DFT results

We ran r2SCAN meta-GGA on CdS (No. 216) (in tension along [110], other stresses relaxed) and found that its bond distance r_Cd–S (bond with the largest elongation, ε_tensile = 12.5%) is 2.609 Å, its bond distance r_Cd–S (bond with the largest elongation, ε_tensile = 15%) is 2.626 Å, its bond distance r_Cd–S (bond with the largest elongation, ε_tensile = 17.5%) is 2.639 Å, its bond distance r_Cd–S (bond with the largest elongation, ε_tensile = 20%) is 2.652 Å and its bond distance r_Cd–S (bond with the largest elongation, ε_tensile = 22.5%) is 2.656 Å.